Task: estimate the r2SCAN meta-GGA result for the Sn_Al defect in purple plague (AuAl2) (1 of 16 replaced).
Answer: lattice parameter a 6.044 Å, average distance from the impurity site to the 4 nearest atoms 2.702 Å and ΔV/V (per-atom volumes) 1.924 %

Task: estimate the r2SCAN meta-GGA result for NaBa3TaO6 (space group R-3c).
Answer: lattice parameter a 10.30 Å and unit-cell parameter c 11.94 Å